When SrMgSi (P-6m2) is calculated with GGA-PBEsol (remark: without LO-TO splitting), the top zone-centre optical mode is 338 cm⁻¹.